LiAuIn2 (Cmcm); DFT-r2SCAN; density 8.33 g/cm³; cohesive energy 2.84 eV/atom; states at Fermi level 0.282 per eV per atom
KCd2AlS4 (I-42m, #121); DFT-HSE06; theoretical band gap 2.3 eV
TlInSb2O8 (C2, #5); r2SCAN+rVV10; density 7.65 g/cm³; cohesive energy 4.27 eV/atom
TlWF7 (R3, #146); DFT-HSE06; theoretical least direct gap 4.69 eV